Crystal; Symmetry; System; Method; Remark; Result
non-crystalline In–Ga–Zn oxide with [In]:[Ga]:[Zn] = 2:2:1; -; O atom (bonded to 2 In and 1 Ga at 1.94 to 2.20 Å), defect-free, quenched sample 8; LAK on r²SCAN geometries; "such values missed their lab check; a learned potential made the glass"; quadrupole coupling C_Q of ¹⁷O 4.26 MHz
surface reaction CH3CH2OH_ads → CH3CH2O_ads + H_ads on Mo(110) with 5.3 × 10¹⁴ cm⁻² of preadsorbed Br; -; 1.12 nm² cell; RPBE//rev-vdW-DF2; "not checked against measurements; the layer rearranges into a higher form than its reference, and a lower one may exist"; reaction energy (each species adsorbed separately) -0.74 eV
3C-SiC; -; Ni dopant on a Si site, in its lowest form at each charge; HSE06; not checked against measurements; "change in formation energy at a hydrostatic volume change of -1.5% (charge -1, Fermi level at the valence band top) 66 meV; change in formation energy at a hydrostatic volume change of +1.5% (charge -1, Fermi level at the valence band top) -66 meV; change in formation energy at -2% biaxial strain in the (001) plane in the most favourable orientation (charge -1, Fermi level at the valence band top) 13 meV; change in formation energy at +2% biaxial strain in the (001) plane in the most favourable orientation (charge -1, Fermi level at the valence band top) -283 meV; change in formation energy at -1% strain under uniaxial stress along [110] in the most favourable orientation (charge -1, Fermi level at the valence band top) -41 meV; change in formation energy at +1% strain under uniaxial stress along [110] in the most favourable orientation (charge -1, Fermi level at the valence band top) -74 meV"
polar orthorhombic (Pca21) HfO2 with Zr on 25% of the cation sites, with the dopants filling adjacent cation planes in turn, normal to the polar phase's b axis; -; stress-free, Hf24Zr8O64 cell, uniform polarization reversal through the tetragonal structure; r²SCAN+rVV10; -; "volume per cation site (at the transition state) 33.33 Å³; calculated band gap (at the transition state) 5.04 eV"
non-crystalline In–Ga–Zn oxide with [In]:[Ga]:[Zn] = 2:1:2; -; Zn atom (bonded to 4 O at 1.93 to 2.10 Å), defect-free, quenched sample 2; HSE06 on r²SCAN geometries; "such values missed their lab check; a learned potential made the glass"; quadrupole coupling C_Q of ⁶⁷Zn -17.5 MHz
non-crystalline In–Ga–Zn oxide with [In]:[Ga]:[Zn] = 2:1:1; -; "O atom (bonded to 2 In and 1 Zn; 3.74 Å from the defect) at interstitial H (charge +1; as a hydroxyl; nearest metals Zn at 2.3 Å, In at 2.6 Å, In at 2.7 Å, In at 2.9 Å and In at 2.9 Å)"; r²SCAN; "not checked against measurements; a learned potential made the glass; without the cell's charged background, about 0.2 eV higher per unit of positive charge; with the core hole its sign may differ"; "initial-state O 1s binding-energy shift (relative to its element's mean in the defect-free film) -0.29 eV; initial-state O 1s binding-energy shift (relative to the same atom without the defect) 0.04 eV"
Al-for-Zn substitution at the (11-20) 180° domain wall of wurtzite-structure ZnO; -; the armchair inversion boundary, charge +1, one defect per 116 Å² of wall, wall moving held flat; PBEsol on r²SCAN+rVV10 geometries; not checked against measurements; barrier for the same area of wall without the defect 0.956 eV
Si; -; Ga–Zn complex (Ga_Si–Zn_Si), in its lowest form at each charge; r²SCAN; -; "relaxation volume (charge 0) 6.7 Å³; slope of the formation energy with tensile biaxial strain in the (001) plane (charge 0, minimum over orientations) -80 meV/%; slope of the formation energy with tensile biaxial strain in the (001) plane (charge 0, maximum over orientations) -37 meV/%; slope of the formation energy with tensile strain under uniaxial stress along [110] (charge 0, minimum over orientations) -99 meV/%; slope of the formation energy with tensile strain under uniaxial stress along [110] (charge 0, maximum over orientations) 24 meV/%"
a free-standing (011) film of 12 cation layers cut from polar orthorhombic (Pca21) Hf0.5Zr0.5O2; -; polar axis c, Hf and Zr in alternate planes, with 1 × (F⁻ added on the positive face and O replaced by F on the negative face) per 37 Å² cell; one-shot HSE06 on r²SCAN+rVV10 orbitals and geometries; "not checked against measurements; rough, as the bare film leaves this phase"; energy change from the bare film (per pair of charges put on the faces, taking up HF and giving off H2O, negative if favorable) -2.216 eV
amorphous InGaZnO4 generated with a cooling rate of 3 K/ps; -; "Zn atom (bonded to 4 O; 2.08 Å from the defect) at an O vacancy holding one H (charge +1; as H on metal; the missing O was bonded to 2 In and 1 Zn; nearest metals Zn at 2.1 Å, In at 2.1 Å, In at 2.1 Å, Ga at 3.0 Å and Zn at 3.5 Å)"; LAK on r²SCAN geometries; "such values missed their lab check; a learned potential made the glass"; quadrupole coupling C_Q of ⁶⁷Zn 28.2 MHz
the gas-phase addition MoO2Br2 + HCHO → Mo(HCOO)(OH)Br2; -; -; transition-state theory with Eckart tunneling on ωB97M-V//ωB97X-D3(BJ); "not checked against measurements; needs a change of spin, so may be far slower; may be far slower at low pressure"; "log10 of the reaction probability per collision (100 °C, singlet path, high-pressure limit) -34.5; log10 of the reaction probability per collision (200 °C, singlet path, high-pressure limit) -29.0; log10 of the reaction probability per collision (300 °C, singlet path, high-pressure limit) -25.2; log10 of the reaction probability per collision (400 °C, singlet path, high-pressure limit) -22.4"
amorphous ternary oxide containing indium and zinc in a mole ratio of 5 to 1; -; "O atom (bonded to 3 In and 1 Zn; 2.71 Å from the defect) at an O vacancy holding two H (charge 0; as two H on metals; the missing O was bonded to 3 In; nearest metals In at 2.0 Å, In at 2.1 Å, In at 2.3 Å, In at 2.8 Å and In at 3.3 Å)"; r²SCAN; "such values missed their lab check; a learned potential made the glass"; "quadrupole coupling C_Q of ¹⁷O -1.46 MHz; field-gradient asymmetry η 0.36"
AlN; -; Ti in an interstitial position; r²SCAN; "the spin is unsure; a lower state may be missing"; "local moment on the Ti atom (charge +2, in its PAW sphere) 1.46 μB; local moment on the Ti atom (charge +1, in its PAW sphere) 1.95 μB; local moment on the Ti atom (charge 0, in its PAW sphere) 1.54 μB"
oxygen vacancy (V_O) in amorphous indium gallium oxide with In:Ga = 1:2; -; 180-atom sample no. 2; HSE06 (relaxed in HSE06); "a learned potential made the glass; not checked against measurements; corrected for the glass's own relaxation"; long-range migration barrier from the deepest site (charge +2) 1.62 eV
untwisted double-layer MoS2 with staggered AbA BcB stacking order; -; at +4% biaxial strain, sites lettered from the bottom, anions in capitals; HSE06 on r²SCAN+rVV10 geometries; not checked against measurements; "splitting of the top two valence bands at K 65 meV; mean electrostatic potential at the upper layer's atoms minus the lower's -60.4 mV"
α-Ga2O3; R-3c; interstitial Co, with the pure elements as reservoirs; r²SCAN with HSE06 band edges; "a lower state may be missing; an unsure finite-size correction; not checked against measurements"; "formation energy with Fermi level in mid gap 0.81 eV; most stable charge with Fermi level in mid gap 3 e"